| compound | theory | remark | result |
|---|---|---|---|
| tetragonal Zr9S2 (001) contact to cubic Li3Sb (100) | r2SCAN+rVV10 with HSE06 band edges | this method failed a lab check: a barrier's change between two metals on one substrate | electron barrier -0.00697 eV; hole barrier 1.04 eV |
| trigonal Ti3O (10-11) contact to cubic MgS (100), fit 2 | r2SCAN+rVV10 with HSE06 band edges | this method failed a lab check: a barrier's change between two metals on one substrate | electron barrier 0.694 eV; hole barrier 3.14 eV |
| Ru(0001) on Li2O(110) (antifluorite structure) | r2SCAN+rVV10 with HSE06 band edges | - | electron barrier 3.50 eV |
| orthorhombic Y4C5 (010) contact to orthorhombic Ag3PSe4 (110) | r2SCAN+rVV10 with HSE06 band edges | this method failed a lab check: a barrier's change between two metals on one substrate | electron barrier 0.640 eV; hole barrier 0.688 eV |
| tetragonal NbP (001) contact to orthorhombic KCuO2 (010) | r2SCAN+rVV10 with HSE06 band edges | this method failed a lab check: a barrier's change between two metals on one substrate | electron barrier 0.386 eV; hole barrier 2.56 eV |
| NiSi/ZnTe (001) Schottky junction | r2SCAN with HSE06 band edges | this method failed a lab check: a barrier's change between two contacts on one III–V crystal; this method failed a lab check: a barrier's change between two nitrides or other such compounds on Si or Ge | electron barrier 1.31 eV; hole barrier 0.646 eV |
| hexagonal C (0001) contact to tetragonal Ba2PbO4 (001) | r2SCAN+rVV10 with HSE06 band edges | this method failed a lab check: a barrier's change between two metals on one substrate | electron barrier 1.48 eV; hole barrier 0.925 eV |
| Gd5Si3/Si (100) Schottky junction | r2SCAN with HSE06 band edges | 4f levels left out | electron barrier 0.158 eV; hole barrier 0.961 eV |
| Pm-3n Nb3Pt(100) on I-42d MgGeP2(001) | r2SCAN+rVV10 with HSE06 band edges | this method failed a lab check: a barrier's change between two metals on one substrate | electron barrier 0.698 eV; hole barrier 1.39 eV |
| Au(111) on GeO2(100) (rutile structure) | r2SCAN+rVV10 with HSE06 band edges | - | electron barrier -0.0342 eV |
| Cmcm ZrSi2(010) on Pnnm FeP2(010), fit 3 | r2SCAN+rVV10 with HSE06 band edges | this method failed a lab check: a barrier's change between two metals on one substrate | electron barrier 0.381 eV; hole barrier 1.23 eV |
| TaSi2/AlGaSb2 (001) Schottky junction | r2SCAN with HSE06 band edges | this method failed a lab check: a barrier's change between two contacts on one III–V crystal; this method failed a lab check: a barrier's change between two nitrides or other such compounds on Si or Ge | electron barrier 0.508 eV; hole barrier 0.340 eV |
| AlB2-type ThNi2 (10-11) contact to orthorhombic Sr3P4 (010) | r2SCAN+rVV10 with HSE06 band edges | this method failed a lab check: a barrier's change between two metals on one substrate | electron barrier 0.369 eV; hole barrier 1.13 eV |
| Im-3m Ta(110) on Pnma SrGd2O4(100), fit 2 | r2SCAN+rVV10 with HSE06 band edges | this method failed a lab check: a barrier's change between two metals on one substrate; 4f levels left out | electron barrier 2.32 eV; hole barrier 2.76 eV |
| V3Ge/Ge (100) Schottky junction | r2SCAN with HSE06 band edges | - | electron barrier 0.578 eV; hole barrier 0.0748 eV |
| hexagonal YB2 (11-20) contact to tetragonal InGaSb2 (100) [zincblende (110)] | r2SCAN+rVV10 with HSE06 band edges | this method failed a lab check: a barrier's change between two metals on one substrate | electron barrier -0.252 eV; hole barrier 0.364 eV |
| I4/mmm TiAl3(101) on Cmcm CaPtO3(010) | r2SCAN+rVV10 with HSE06 band edges | this method failed a lab check: a barrier's change between two metals on one substrate | electron barrier 0.600 eV; hole barrier 2.51 eV |
| hexagonal Ho (0001) contact to palmierite-type Ba3V2O8 (0001) | r2SCAN+rVV10 with HSE06 band edges | this method failed a lab check: a barrier's change between two metals on one substrate; 4f levels left out | electron barrier 0.485 eV; hole barrier 4.86 eV |
| Fm-3m Al(111) on I4/mcm TlInTe2(100) | r2SCAN+rVV10 with HSE06 band edges | this method failed a lab check: a barrier's change between two metals on one substrate | electron barrier -0.0100 eV; hole barrier 0.923 eV |
| orthorhombic TiSi (210) contact to orthorhombic GeAsSe (001) | r2SCAN+rVV10 with HSE06 band edges | this method failed a lab check: a barrier's change between two metals on one substrate | electron barrier 0.699 eV; hole barrier 1.58 eV |
| orthorhombic SrNbO3 (100) contact to cubic CdTe (110) | r2SCAN+rVV10 with HSE06 band edges | this method failed a lab check: a barrier's change between two metals on one substrate | electron barrier 0.432 eV; hole barrier 0.859 eV |
| Im-3m Ta(100) on Fm-3m CaS(100), fit 2 | r2SCAN+rVV10 with HSE06 band edges | this method failed a lab check: a barrier's change between two metals on one substrate | electron barrier 0.263 eV; hole barrier 3.13 eV |
| fcc Cu (110) contact to monoclinic AlNbO4 (001) | r2SCAN+rVV10 with HSE06 band edges | this method failed a lab check: a barrier's change between two metals on one substrate | electron barrier 0.368 eV; hole barrier 4.75 eV |
| cubic MgAg (100) contact to X1-La2SiO5 (100) | r2SCAN+rVV10 with HSE06 band edges | this method failed a lab check: a barrier's change between two metals on one substrate | electron barrier 1.43 eV; hole barrier 4.81 eV |